Simulation summary

Task: estimate the r2SCAN+SOC result for AgAuCd2 (Fm-3m).
Answer: mean density of states in a window of roughly ±0.2 eV centred on EF 0.243 states/eV per atom and ⟨vF⟩ 14.69 10⁵ m/s

Task: estimate the DFT-r2SCAN result for GaV4SiC2 (P-6m2).
Answer: cell volume per atom 11 Å³/atom

Task: estimate the DFT-r2SCAN result for GaZnAsO (Pca2_1).
Answer: density 5.671 g/cm³, mean nearest-neighbour distance 2.084 Å, a-axis lattice constant 6.186 Å, lattice constant b 7.163 Å, unit-cell edge length c 5.974 Å and avg. NN distance at the As site (4 neighbors) 2.409 Å

Q: What does rVV10 give for In2CdF4 (I4/mmm) (+1.2% biaxial strain in the (001) plane) (remark: without LO-TO splitting)?
A: The ω_max(Γ) is 344 1/cm.

Q: What does r2SCAN+SOC give for BiAlScLiO6 (R3) (uniaxial [1-100] strain of +3%)?
A: The cell volume per atom is 11 Å³/atom.

Q: What does rVV10 give for BiTeH (P-1)?
A: The E_form is 0.0 eV/atom.

Q: What does BEEF-vdW give for VSe (P-6m2)?
A: The mean density of states in a window of roughly ±0.2 eV centred on EF is 0.956 states/eV per atom and the ⟨vF⟩ is 2.791 10⁵ m/s.

Task: estimate the r2SCAN+rVV10 result for AgCaSCl (R3m) (remark: doubtful).
Answer: hole effective mass (harmonic mean over directions) 0.942 m0

Task: estimate the DFT-PBEsol result for ZnCo4Sc (F-43m).
Answer: E_form -0.2 eV/atom

Task: estimate the MS2 result for ordered CsSnP0.5Sb0.5 (P3m1).
Answer: hole effective mass (harmonic mean over directions) 0.423 m0

Task: estimate the DFT-PBEsol result for PtTi3 (Pm-3n) (shear strain of +4.5% between the [001] and [110] directions).
Answer: mean density of states in a window of roughly ±0.2 eV centred on EF 1.193 states/eV per atom, total energy per atom referenced to zero strain 5.357 meV/atom and τ 2.621 GPa

Task: estimate the HISS result for ordered SnS0.2Se0.6Te0.2 (I4mm).
Answer: computed Eg^dir 0.362 eV and hole effective mass (harmonic mean over directions) 0.137 m0

Task: estimate the DFT-HSE06 result for Ag2BaSiSe3S (Cm).
Answer: highest zone-center phonon frequency of the computed cell 505.3 1/cm and formation energy referenced to the I-42m phases of BaAg2SiSe4 and BaAg2SiS4 3.637 meV/atom

Task: estimate the rVV10 result for SbOCl2Br (C2/m).
Answer: lowest zone-centre optic mode frequency (negative when imaginary) 34.97 1/cm

Q: What does GFN1-xTB (tight binding) give for Ti6O (P-31m) (uniaxial ε_[11-20] = +2%, ε⊥ = 0)?
A: The lowest zone-centre optic mode frequency (negative when imaginary) is 156.5 1/cm.

Task: estimate the AM05 result for V3Al (Pm-3n).
Answer: mean density of states in a window of roughly ±0.2 eV centred on EF 1.801 states/eV per atom, spin polarization near the Fermi level 1.36 % and largest atomic spin magnetic moment 0.207 Bohr magnetons